{"formula": "Zr₄CoIrPt₂Cu₄Al₄", "sg": "I-42m", "xc": "vdW-DF3-opt2", "remark": "doubtful: it includes the strain energy of another functional's geometry", "energy of mixing ΔE_mix (reference states: Zr₂IrPtCu₂Al₂ and Zr₂CoPtCu₂Al₂, both in space group P-4m2) [meV/atom]": -3.721}